bare Ru(0001) surface, reaction [C4H10O3P]* + MoCl5 → Cl* + [C4H10O3P]MoCl4* at a full inhibitor layer of butylphosphonic acid (bound by BuPO3H2 → PC4H10O3* + ½ H2; 5.7 per nm²), less one molecule per cell,, A = 1.57 nm², P = 10 Pa; transition-state theory on optB88-vdW//r2SCAN+rVV10 (remark: not checked against measurements; each molecule is taken to wait as the bound ion; from a constrained structure, not a true saddle; includes a rearrangement of the surface; other bonds change too; the reference layer relaxed to a lower form; the top may be a constrained point on the way into the layer; with estimated vibrations); log10(k_rev/s⁻¹) at 400 °C: -3.8
reaction Cu(iPr-amd)* → Cu* + iPr-amd* on Al-terminated θ-CuAl2(001) precovered with 21.9 Cu per nm², 1.83 nm² cell, iPr-amd: N,N'-diisopropylacetamidinate; harmonic transition-state theory on RPBE//rev-vdW-DF2 (remark: the saddle has no imaginary mode on a rigid slab; the surface itself rearranges; counts from the reactant's rearranged layer; the layer is metastable; may be too fast, as any rise to the separated fragments isn't counted); log10 of the reactive sticking coefficient at 300 °C: 0.0
a-In–Ga–Zn–O with cation ratio In:Ga:Zn = 3:1:2, O atom (bonded to 3 In and 1 Zn; 3.95 Å from the defect) at an O vacancy holding one H (charge +1; as H on metal; the missing O was bonded to 2 In, 1 Ga and 1 Zn; nearest metals In at 2.0 Å, In at 2.2 Å, Ga at 2.3 Å, Zn at 2.9 Å and Ga at 3.3 Å); r2SCAN meta-GGA (remark: such values missed their lab check; a learned potential made the glass); ¹⁷O QCC (C_Q): 1.36 MHz; quadrupole asymmetry parameter η: 0.73
H₂* + Cl* → HCl* + H* step on the Si-terminated (101̄2) facet of TaSi₂; RPBE//rev-vdW-DF2 (remark: not checked against measurements); reaction energy for separately adsorbed reactants and products: 0.69 eV
the gas-phase dissociative electron attachment e⁻ + GeHF → GeF⁻ + H; ωB97M-V//ωB97X-D3(BJ) (remark: not checked against measurements); 0 K thermochemical limit for the reaction: 1.90 eV
methylated amorphous SiO2 (a model of SiOCH), with 2.8 Si-CH3 and 1.4 OH per nm², reaction OH* + BuPO3H2 → O2P(OH)Bu* + H2O (BuPO3H2 = butylphosphonic acid), 1.45 nm² cell, gas at 10 Pa; transition-state theory on r2SCAN+rVV10 (remark: this method missed its lab check on sticking probabilities; one patch of a glass that a learned potential made; the slab may have a lower form); log10 of the net rate per site in s⁻¹ at 150 °C, ignoring competing reactions: 1.4; log10 of the net rate per site in s⁻¹ at 250 °C, ignoring competing reactions: 0.5; log10 of the net rate per site in s⁻¹ at 350 °C, ignoring competing reactions: -0.2; log10 of the net rate per site in s⁻¹ at 450 °C, ignoring competing reactions: -0.6
oxidative attack of H₂O₂ on the Si–Si bond of SiF₃–Si(SiH₃)₃ (a cluster representing silicon) in water, 3 additional explicit water molecules, 1 M etchant, stepwise oxidation; ωB97M-V/C-PCM//B3LYP-D4 (remark: this method missed its lab check; the change with temperature is unreliable); log10 of the pseudo-first-order Eyring rate constant per bond in s⁻¹ at 80 °C and 1 mol/L etchant: 1.2
zirconium-doped HfO₂ in the polar Pca2_1 phase, Zr on 25% of cation sites, zero pressure, one Hf₂₄Zr₈O₆₄ SQS; HSE06 hybrid DFT; average clamped static dielectric constant: 21.7; static dielectric tensor component ε_11 at fixed strain, with 1 along the long axis a: 19.0; clamped static relative permittivity along b: 23.6; low-frequency dielectric constant along [001], the polar axis, at constant strain: 22.5